DFT results

compound, space group, system, theory, remark, result
Ag2In2GeS6, Cc, -, Boltzmann equation in r²SCAN, -, "relative coherence contribution to the lattice thermal conductivity at 300 K (BTE, r2SCAN) 22.78 %; max-to-min anisotropy ratio of the phonon thermal conductivity at 300 K from r²SCAN BTE calculations 1.52; smallest principal value of the lattice thermal conductivity tensor at 300 K from the Boltzmann transport equation with r²SCAN 0.53 W m⁻¹ K⁻¹; r2SCAN BTE mode-averaged phonon linewidth normalized by frequency at 300 K 5.31 %; average lattice thermal conductivity at 300 K from the Boltzmann transport equation with r2SCAN 0.65 W m⁻¹ K⁻¹"
Li2SrGeTe4, I-42m, -, HSE06, -, calculated band gap 0.74 eV
La4OsSi, C2/c, -, r2SCAN, -, calculated density 7.23 g/cm3; formation energy ΔEcp relative to the most competing phases 55 meV per atom; E_coh 5.13 eV/atom; D(EF) 0.74 per eV per atom
Ta4FeGa, P4/mcc, -, r2SCAN, -, calculated density 14.35 g/cm3; formation energy ΔEcp relative to the most competing phases 25 meV per atom; E_coh 6.72 eV/atom; D(EF) 0.63 per eV per atom
Ag2BeSnTe4, I-4, "wavelength: 850, thickness: 800, diameter: 10, bias: 2.8, gap: HSE06, bands: hse06, electron mobility: 1100", a device simulation on DFT inputs, with an input set by hand, μn (photodiode) 1100.0 cm2/V·s
CoTi3S6, R-3, (11-23) surface, r2SCAN, -, workfunction 5.09 eV
C15 SrPt2, -, -, r²SCAN+rVV10, -, ΔHf -0.93 eV/atom
klockmannite CuSe, P63/mmc, -, r2SCAN, -, total magnetic moment per atom 0.00 μB per atom
NaGaTe2 (110) surface, I4/mcm, -, r2SCAN, -, ionization potential (IP) 4.03 eV
CuCrSbO6, P42nm, -, r²SCANh, -, total magnetic moment per atom 0.00 μB per atom
Bi2TiO5, Cmc21, -, HSEsol, -, ε∞ 4.82; lowest optical phonon frequency at Γ 59 cm-1; max. Gamma-point phonon frequency (incl. LO/TO splitting) 911 cm-1
NbWB3, Cmcm, -, r2SCAN, -, calculated density 10.63 g/cm3; formation energy ΔEcp relative to the most competing phases -1 meV per atom; E_coh 7.20 eV/atom; D(EF) 0.31 per eV per atom
SrNb2O4, Pbcm, -, r²SCAN+rVV10, -, total magnetic moment per atom 0.00 μB per atom
Li3Cd2In3 (112) surface, Immm, -, r²SCAN+rVV10, -, surface formation energy 0.75 J/m²
delafossite CuInO2, R-3m, -, r²SCAN+U, -, ΔHf -1.42 eV/atom
wurtzite-kesterite Ag2ZnSiS4, -, -, r²SCAN+rVV10, -, K0 71 GPa
Cu5GeP, P4/mmm, -, r2SCAN, -, "300 K resistivity of 8-nm-wide square nanowires from r2SCAN, corrected for spin-orbit interaction where applicable 18.7 μΩ-cm; electron transport relaxation time τtr at 300 K (Drude model, r2SCAN, incl. any SOC correction) 13.5 fs; electrical resistivity due to phonon scattering at 77 K in the Ziman approximation, using r2SCAN with any correction for spin-orbit interaction 1.66 μΩ-cm; plasma frequency ωp (r²SCAN, with any spin-orbit correction) 6.06 eV; (1/ρ)(dρ/dT) of the phonon-limited resistivity at 300 K in r2SCAN with any SOC correction 0.362 % per K; ρ_max/ρ_min over crystal directions 1.24"
Tm5Al2O2, Imma, -, r2SCAN, -, modulus of rigidity (G) 39 GPa; Young's modulus 101 GPa
PuTa2Ru3, P4/mmm, -, "Meep, on r²SCAN", -, wire-grid polarizer extinction ratio at 248 nm 32.7 dB; WGP transmittance at 248 nm 49 %
γ-Nb4N3, I4/mmm, "gap: HSE06, wavelength: 248, period: 100, width: 30, height: 150", "Meep, on PBEsol", -, wire-grid polarizer extinction ratio at 248 nm 27.4 dB; WGP transmittance at 248 nm 45 %
ScPt2Si (110) surface, Cmcm, -, r2SCAN, -, workfunction 3.07 eV
Cr4GeS8, F-43m, -, r2SCAN, -, ΔHf -0.89 eV/atom
CuHgSeI, Pbam, -, r²SCAN+rVV10, -, modulus of rigidity (G) 13 GPa; Young's modulus 34 GPa
BaIn2Ge2, P-3m1, -, r²SCAN+rVV10, -, atomic volume 28.1 Å³/atom